LAK + Landauer transport gives substitutional Mo on Ni sites at the Σ3 (111)[1-10] STGB in CsCl-structured NiAl (3.52 at/nm² of solute) (remark: the same calculation in r2SCAN missed its lab check on pure metals' clean boundaries; may not be converged) a change in specific resistance relative to the clean grain boundary of 0.425 fΩ m², an area-normalized resistance of 1.14 fΩ m², a mean reflection coefficient for electrons of 55.2 % and a Landauer conductance per unit area of 0.4832 ×10¹⁵ S/m².
PBEsol with spin–orbit coupling + Landauer transport predicts that Cl at the Σ3 (112)[1-10] symmetric tilt grain boundary (coherent twin) in bcc W (taking the place of tungsten atoms, 1.36 solute atoms per square nanometre) (remark: the same calculation in r2SCAN missed its lab check on pure metals' clean boundaries; may not be converged) has a change in specific resistance relative to the clean grain boundary of 0.23 fΩ m², an area-normalized resistance of 1.42 fΩ m², a mean reflection coefficient for electrons of 52.6 % and a Landauer conductance per unit area of 0.3707 ×10¹⁵ S/m².